First-principles data

DFT (r2SCAN) predicts that orthorhombic N$_{2}$NbV (Pmm2) (under biaxial strain of +0.8% in the (001) plane) (remark: without LO-TO splitting) has a highest optical phonon frequency at Γ of 624 cm-1. PET-OMat-S (machine-learned potential) gives trigonal ordered Sc$_{0.5}$Ga$_{0.25}$Al$_{0.25}$N (P3m1) (at 3 gigapascals) (remark: without LO-TO splitting) a highest optical phonon frequency at Γ of 735 cm-1. DFT (PBE) predicts that rhombohedral silver aluminium telluride (AgAlTe$_{2}$) (R$\bar{3}$m) (fixed AuAlTe$_{2}$ cell) (remark: without LO-TO splitting) has a highest optical phonon frequency at Γ of 264 cm-1. optB88-vdW gives hcp elemental iron (remark: without LO-TO splitting) a highest optical phonon frequency at Γ of 399 cm-1.